H-passivated Si(100)-2×1 with each dimer atom bonded to one H, reaction Si-H* + RuCpEt(CO)2 → Si-Ru(C5H5)(CO)2* + C2H6 (RuCpEt(CO)2 = dicarbonyl(cyclopentadienyl)(ethyl)ruthenium), 1.18 nm² of surface per supercell
functional: rev-vdW-DF2//r2SCAN+rVV10
remark: r2SCAN+rVV10 missed its lab check on barriers; a lower path may exist
activation barrier (from the adsorbed state): 1.94 eV
transition-state energy (relative to the separated reactants): 1.46 eV

one Ar atom on free-standing graphene with a divacancy whose 4 rim atoms are replaced by O
functional: RPBE-D3(0) on r2SCAN+rVV10 geometries
remark: r2SCAN+rVV10 missed its lab check on the few such cases measured; partly strain, at r2SCAN+rVV10's lattice constant
energy relative to the free gas (at the transition state for passing through): 5.77 eV
barrier to pass through the sheet from its physisorption well: 5.86 eV